Computed values

KBiIr2O6 in R-3 / r2SCAN / volumetric mass density: 7.03 g/cm³ / energy relative to competing phases: 71 meV per atom / crystal binding energy relative to isolated atoms: 4.54 eV per atom
Si: silicon with 1 Ni, 1 P and 2 H added, and 2 Si removed, structure ccda9c / r2SCAN / E − E_start: -0.40 eV
Ba2PtAu(331) in Fm-3m / r2SCAN / surface formation energy: 0.55 J/m^2
MnP-type ruthenium monophosphide / r2SCAN / volumetric mass density: 8.13 g/cm³ / energy relative to competing phases: -25 meV per atom / crystal binding energy relative to isolated atoms: 5.47 eV per atom / DOS at E_F: 0.20 per eV per atom; vs measured: density = 8.194 g/cm³ (x-ray)